Simulation summary

| crystal | system | method | remark | result |
|---|---|---|---|---|
| BHN(CH3)2 on W(110) | - | optB88-vdW//rev-vdW-DF2 | the same calculation in rev-vdW-DF2 missed its lab check | formation energy (against BH3(g), NH3(g), CH4(g) and H2(g)) -1.66 eV |
| Cl occupying the oxygen site in amorphous 2:1:1 In-Ga-Zn oxide | site mean, EF set to the CBM, μ values = ½E(Cl2) and ½E(O2) | DD-PBE0 | a learned potential made the glass; not checked against measurements; some of its traps are shallow in r2SCAN, and may ionise in a larger cell | formation energy (charge -1) 2.58 eV |
| self-trapped holes (a peroxide at charge +2) in amorphous In-Ga oxide (In:Ga = 3:1) | on atoms within a few Å of an O site at the top of the valence band, originally bonded to Ga at 1.81 Å, In at 2.08 Å, In at 2.09 Å, Fermi level at the conduction band minimum, against the perfect film | DD-PBE0 | a learned potential made the glass; not checked against measurements, and a related check on crystals missed; a single hole may be bound too weakly; one site in one model | formation energy (charge +1) 1.97 eV |
| CNH2 adsorbed on Si-terminated ZrSi2(021) (axes c < a < b) | - | RPBE//rev-vdW-DF2 | the same calculation in rev-vdW-DF2 missed its lab check | formation energy (against CH4(g), NH3(g) and H2(g)) 2.32 eV |
| a-In-Ga-Zn-O (In:Ga:Zn = 1:3:6) containing an F_i defect | at a site where it rests at charge -1 as a fluoride ion, with F bonded to Zn at 2.06 Å, Ga at 2.17 Å, Zn at 2.19 Å, Zn at 2.37 Å, Fermi level at the conduction band minimum, against ½F2 | DD-PBE0 | a learned potential made the glass; not checked against measurements; one site in one model | formation energy (charge -1) -3.39 eV |
| CH3N(CH)CH3 on Al-terminated Al3Ti(110) | - | rev-vdW-DF2 | this method missed its lab check | formation energy (against CH4(g), NH3(g) and H2(g)) 2.81 eV |
| Cl_O in low-density a-InGaZnO4 (5.53 g/cm³) | original site bonds O–Ga 1.85 Å, O–Zn 1.93 Å, O–In 2.14 Å, EF = E_CBM, chemical potentials from ½Cl2 and ½O2 | r2SCAN | a learned potential made the glass; not checked against measurements; one site in one model; includes a lasting rearrangement of the glass | formation energy (charge +1) 0.62 eV |
| Ti(HCl)(NH2)Cl2 adsorbed on the N/Ti-terminated TiN(100) surface | - | rev-vdW-DF2 | this method missed its lab check | formation energy (against Ti(s), HCl(g), NH3(g) and H2(g)) -5.86 eV |
| surface-bound SiHCl2 on silicon-terminated tetragonal WSi2(112) | - | RPBE//rev-vdW-DF2 | the same calculation in rev-vdW-DF2 missed its lab check; some starts fell apart, so it may be short-lived | formation energy (against HCl(g), SiH4(g) and H2(g)) -1.94 eV |
| CH2CHC(O)CHCCC on Ir(211) | - | r2SCAN+rVV10//rev-vdW-DF2 | the same calculation in rev-vdW-DF2 missed its lab check | formation energy (against CH4(g), H2O(g) and H2(g)) 7.68 eV |
| a-In-Ga-Zn-O (In:Ga:Zn = 3:2:1) containing an O_i defect | averaged over sites, Fermi level at EC, chemical potential from ½O2 | HISS | a learned potential made the glass; not checked against measurements, and a related check on crystals missed | formation energy (charge 0) 0.80 eV; formation energy (charge -2) -1.69 eV |
| oxygen interstitial defect in a-In-Ga-O, In/Ga = 2/1 | at a site where it rests at charge 0 as a peroxide ion, with O bonded to Ga at 2.14 Å, In at 2.24 Å, In at 2.44 Å, and O bonded to Ga at 2.05 Å, In at 2.23 Å, In at 2.40 Å, In at 2.63 Å, Fermi level at the conduction band minimum, against ½O2 | HSE06 | a learned potential made the glass; not checked against measurements, and a related check on crystals missed; a single hole may be bound too weakly; one site in one model | formation energy (charge -1) 0.38 eV |
| NH on Ru(10-11) | - | r2SCAN+rVV10//rev-vdW-DF2 | the same calculation in rev-vdW-DF2 missed its lab check | formation energy (against NH3(g) and H2(g)) -1.03 eV |
| cyclo[SiSiSi] adsorbed on Rh(211) | - | RPBE//rev-vdW-DF2 | the same calculation in rev-vdW-DF2 missed its lab check; an adsorbate's atoms are at most weakly bonded to each other; some starts fell apart, so it may be short-lived | formation energy (against SiH4(g) and H2(g)) -2.34 eV |
| CH2C(CH)N adsorbed on Si-terminated hexagonal MoSi2(10-11) | - | optB88-vdW//rev-vdW-DF2 | the same calculation in rev-vdW-DF2 missed its lab check | formation energy (against CH4(g), NH3(g) and H2(g)) 2.77 eV |
| SiH2CH3 on Co(0001) | - | r2SCAN+rVV10//rev-vdW-DF2 | the same calculation in rev-vdW-DF2 missed its lab check | formation energy (against CH4(g), SiH4(g) and H2(g)) -1.52 eV |